reaction Ir(MeCp)(cod)(g) + 51/10 N2H4(g) → Ir(s) + 51/5 HCN(g) + 7 H2(g) + 19/5 CH4(g), cod: 1,5-cyclooctadiene | r2SCAN+rVV10//rev-vdW-DF2 (remark: this method missed its lab check, putting depositions too far uphill) | electronic energy of reaction 9.53 eV | Gibbs reaction energy at 200 °C, all gases at 1 bar each -3.67 eV | Gibbs reaction energy at 300 °C, all gases at 1 bar each -5.88 eV | Gibbs reaction energy at 400 °C, all gases at 1 bar each -8.11 eV
reaction Ru(hfac)2(CO)2(g) + 8 chd(g) → Ru(s) + 9 C6H6(g) + 6 CO(g) + 12 HF(g), chd: 1,3-cyclohexadiene, hfac: hexafluoroacetylacetonate | r2SCAN+rVV10//rev-vdW-DF2 (remark: this method missed its lab check, putting depositions too far uphill) | electronic energy of reaction -0.36 eV | Gibbs reaction energy at 200 °C, all gases at 1 bar each -14.05 eV | Gibbs reaction energy at 300 °C, all gases at 1 bar each -16.66 eV | Gibbs reaction energy at 400 °C, all gases at 1 bar each -19.27 eV
the reaction NiCp(NO)(g) + 5 H2O2(g) → Ni(s) + 5 CO2(g) + 15/2 H2(g) + NO(g) | r2SCAN+rVV10//rev-vdW-DF2 (remark: this method missed its lab check, putting depositions too far uphill) | electronic energy of reaction -12.46 eV | Gibbs reaction energy at 200 °C, all gases at 1 bar each -18.12 eV | Gibbs reaction energy at 300 °C, all gases at 1 bar each -19.00 eV | Gibbs reaction energy at 400 °C, all gases at 1 bar each -19.89 eV
conversion of one W(C<sub>6</sub>H<sub>6</sub>)<sub>2</sub>(g) with 9 CH<sub>3</sub>OH(g) to W(s), releasing 9 CO(g) and 12 CH<sub>4</sub>(g) | rev-vdW-DF2 (remark: this method missed its lab check, putting depositions too far uphill) | electronic energy of reaction -1.02 eV | Gibbs reaction energy at 200 °C, all gases at 1 bar each -9.66 eV | Gibbs reaction energy at 300 °C, all gases at 1 bar each -11.20 eV | Gibbs reaction energy at 400 °C, all gases at 1 bar each -12.74 eV
reaction Co(iPr-dad)2(g) + 2 SiH4(g) → CoSi2(s) + 6 C2H4(g) + 4 HCN(g) + 6 H2(g), iPr-dad: 1,4-diisopropyl-1,4-diazabutadiene | optB88-vdW//rev-vdW-DF2 (remark: this method missed its lab check, putting depositions too far uphill) | electronic energy of reaction 9.18 eV | Gibbs reaction energy at 200 °C, all gases at 1 bar each -1.44 eV | Gibbs reaction energy at 300 °C, all gases at 1 bar each -3.36 eV | Gibbs reaction energy at 400 °C, all gases at 1 bar each -5.29 eV
reaction Rh(C2H4)2(acac)(g) + 3/14 CH3OH(g) → Rh(s) + 5/7 Hacac(g) + 17/7 C2H4(g) + 3/14 HCHO(g) + 4/7 CO(g), Hacac: acetylacetone (enol), acac: acetylacetonate | rev-vdW-DF2 (remark: this method missed its lab check, putting depositions too far uphill) | electronic energy of reaction 1.24 eV | Gibbs reaction energy at 200 °C, all gases at 1 bar each -1.05 eV | Gibbs reaction energy at 300 °C, all gases at 1 bar each -1.47 eV | Gibbs reaction energy at 400 °C, all gases at 1 bar each -1.89 eV